{"compound": "monoclinic TaNb2TiC4", "space_group": "P2/m", "system": "neutral vacancy on the niobium sublattice (site 1 of 2), supercell size: 32 atoms", "method": "r2SCAN+rVV10", "near-Fermi-level density of states (DOS, window half-width ≈ 0.4 eV) [states/eV per atom]": 0.255}
{"compound": "tetragonal Pt3NiSi4", "space_group": "I4mm", "system": "neutral vacancy on the silicon sublattice (next to 1 Ni and 5 Pt), supercell size: 32 atoms", "method": "PBE", "near-Fermi-level density of states (DOS, window half-width ≈ 0.4 eV) [states/eV per atom]": 0.204}
{"compound": "trigonal Pt3SnS2Se6", "space_group": "P3m1", "system": "antimony dopant on a selenium site (site 6 of 6), on 1 of 24 sublattice sites", "method": "r2SCAN+D3(BJ)", "near-Fermi-level density of states (DOS, window half-width ≈ 0.4 eV) [states/eV per atom]": 0.162}
{"compound": "YCo2Ge2", "space_group": "I4/mmm", "system": "Fe substituting for Co, 1 in 10", "method": "LAK", "near-Fermi-level density of states (DOS, window half-width ≈ 0.4 eV) [states/eV per atom]": 0.452}
{"compound": "hexagonal Ag2Ba2CS", "space_group": "P-6m2", "system": "neutral vacancy on the barium sublattice, supercell size: 24 atoms", "method": "PBEsol", "near-Fermi-level density of states (DOS, window half-width ≈ 0.4 eV) [states/eV per atom]": 0.365}
{"compound": "tetragonal FeLaSi", "space_group": "P4/nmm", "system": "neutral vacancy on the lanthanum sublattice, supercell size: 24 atoms", "method": "PBEsol", "near-Fermi-level density of states (DOS, window half-width ≈ 0.4 eV) [states/eV per atom]": 0.911}
{"compound": "Nb2CSn MAX phase", "system": "oxygen dopant on a carbon site, O doping level: 25%", "method": "LAK", "near-Fermi-level density of states (DOS, window half-width ≈ 0.4 eV) [states/eV per atom]": 0.462}
{"compound": "trigonal SnCd2Se3", "space_group": "P-3m1", "system": "neutral interstitial tin, supercell size: 24 atoms", "method": "LDA", "near-Fermi-level density of states (DOS, window half-width ≈ 0.4 eV) [states/eV per atom]": 0.242}
{"compound": "orthorhombic PdSe2 (palladium diselenide)", "space_group": "Pbca", "system": "neutral selenium-on-palladium antisite, supercell size: 24 atoms", "method": "r2SCAN+rVV10", "near-Fermi-level density of states (DOS, window half-width ≈ 0.4 eV) [states/eV per atom]": 0.524}
{"compound": "Nb2W2Se5Te3", "space_group": "P3m1", "system": "I substituting for Te (site 1 of 3), 1 in 9", "method": "LDA", "remark": "doubtful: the average over energy may be far from the value at the Fermi level itself, and can even change the other way", "near-Fermi-level density of states (DOS, window half-width ≈ 0.4 eV) [states/eV per atom]": 0.461}
{"compound": "orthorhombic NiCoRu2", "space_group": "Pmmm", "method": "vdW-DF-C09", "near-Fermi-level density of states (DOS, window half-width ≈ 0.4 eV) [states/eV per atom]": 1.387, "spin polarization near the Fermi level [%]": -3.90, "maximum local spin moment [μ_B]": 0.735}
{"compound": "HfNbCN", "space_group": "P3m1", "system": "W substituting for Nb, 25% W", "method": "PBEsol", "remark": "doubtful", "near-Fermi-level density of states (DOS, window half-width ≈ 0.4 eV) [states/eV per atom]": 0.263}
{"compound": "FeB-type titanium monosilicide", "method": "PBE+SOC", "near-Fermi-level density of states (DOS, window half-width ≈ 0.4 eV) [states/eV per atom]": 0.422}
{"compound": "orthorhombic ordered NiGe0.25Si0.75", "space_group": "Amm2", "method": "LAK", "near-Fermi-level density of states (DOS, window half-width ≈ 0.4 eV) [states/eV per atom]": 0.272}
{"compound": "face-centered cubic yttrium", "method": "LDA", "near-Fermi-level density of states (DOS, window half-width ≈ 0.4 eV) [states/eV per atom]": 1.711}
{"compound": "orthorhombic Nb2SrBaO6", "space_group": "Cmmm", "method": "PBE", "near-Fermi-level density of states (DOS, window half-width ≈ 0.4 eV) [states/eV per atom]": 0.241}
{"compound": "tetragonal TaSiAs", "space_group": "P4/nmm", "system": "ε_biaxial = +1%, strain plane (001)", "method": "SCAN", "near-Fermi-level density of states (DOS, window half-width ≈ 0.4 eV) [states/eV per atom]": 0.227}
{"compound": "tetragonal Pd6TaSc", "space_group": "P4/mmm", "system": "zirconium dopant on a scandium site, on 1 of 4 sublattice sites", "method": "PBEsol", "remark": "doubtful", "near-Fermi-level density of states (DOS, window half-width ≈ 0.4 eV) [states/eV per atom]": 0.327}
{"compound": "rhombohedral HfMg", "space_group": "R-3m", "system": "neutral vacancy on the hafnium sublattice, supercell size: 32 atoms", "method": "r2SCAN", "near-Fermi-level density of states (DOS, window half-width ≈ 0.4 eV) [states/eV per atom]": 0.757}
{"compound": "cubic Si7C", "space_group": "P-43m", "system": "nitrogen dopant on a carbon site, on 1 of 4 sublattice sites", "method": "LDA", "near-Fermi-level density of states (DOS, window half-width ≈ 0.4 eV) [states/eV per atom]": 0.122}
{"compound": "monoclinic ordered Ga2Se1.5Te1.5", "space_group": "Cm", "method": "LDA", "near-Fermi-level density of states (DOS, window half-width ≈ 0.4 eV) [states/eV per atom]": 0.266}
{"compound": "RhPtO4", "space_group": "Cmmm", "method": "LDA", "near-Fermi-level density of states (DOS, window half-width ≈ 0.4 eV) [states/eV per atom]": 0.577}
{"compound": "monoclinic Al4B2O", "space_group": "Cm", "method": "WC", "near-Fermi-level density of states (DOS, window half-width ≈ 0.4 eV) [states/eV per atom]": 0.090}
{"compound": "rhombohedral PtCo3Si4", "space_group": "R3", "method": "PBEsol", "near-Fermi-level density of states (DOS, window half-width ≈ 0.4 eV) [states/eV per atom]": 0.349}
{"compound": "TiTaSi4", "space_group": "Amm2", "system": "Ge substituting for Si (site 4 of 4), 12.5% Ge", "method": "r2SCAN+rVV10", "near-Fermi-level density of states (DOS, window half-width ≈ 0.4 eV) [states/eV per atom]": 0.405}
{"compound": "hexagonal ordered NbS1.5Se0.5", "space_group": "P-6m2", "system": "neutral vacancy on the sulfur sublattice (site 1 of 3), supercell size: 36 atoms", "method": "optB88-vdW", "remark": "doubtful", "near-Fermi-level density of states (DOS, window half-width ≈ 0.4 eV) [states/eV per atom]": 0.651}
{"compound": "rhombohedral AlBSb2", "space_group": "R3m", "system": "neutral vacancy on the aluminum sublattice, supercell size: 28 atoms", "method": "r2SCAN", "near-Fermi-level density of states (DOS, window half-width ≈ 0.4 eV) [states/eV per atom]": 0.189}
{"compound": "monoclinic ordered Si0.5Ge0.125Sn0.375", "space_group": "P2", "method": "r2SCAN", "near-Fermi-level density of states (DOS, window half-width ≈ 0.4 eV) [states/eV per atom]": 0.043}
{"compound": "monoclinic NbTi4N5", "space_group": "C2/m", "method": "PBEsol", "near-Fermi-level density of states (DOS, window half-width ≈ 0.4 eV) [states/eV per atom]": 0.419}
{"compound": "YRuBi", "space_group": "F-43m", "method": "PBE", "near-Fermi-level density of states (DOS, window half-width ≈ 0.4 eV) [states/eV per atom]": 1.142}
{"compound": "C15 Rh2Sr", "method": "optB88-vdW", "near-Fermi-level density of states (DOS, window half-width ≈ 0.4 eV) [states/eV per atom]": 1.254}
{"compound": "bcc elemental iron", "system": "zinc at a substitutional site, on 1 of 32 sublattice sites", "method": "PBEsol", "near-Fermi-level density of states (DOS, window half-width ≈ 0.4 eV) [states/eV per atom]": 0.936, "spin polarization near the Fermi level [%]": 29.50, "M_tot per cell [μ_B]": 64.36, "maximum local spin moment [μ_B]": 2.176}